Computed values

Q: What does HSE06 hybrid DFT give for C substituting for P in V5P3 (P63/mcm) (1 in 12)?
A: The substitution energy E_sub is 2.09 eV.